First-principles data

At the r²SCAN+rVV10 level, a surface Cu atom (bonded to O, and to N of the adsorbate; 0.4 Å below the adsorbate-free surface's top heavy atom) beside reacted SiH3(NiPr2) (split into C6H16NSi (on Cu and O) and H (on Cu)) on pristine Cu2O(111) (coverage = 0.81/nm2) (remark: another termination may be more stable; the surface is metastable, as it has a lower form; includes a rearrangement of the slab; other products may be lower) shows an interatomic distance between bonded Cu and O atoms of 1.86 Å and a Cu–N(ads) bond length of 1.99 Å.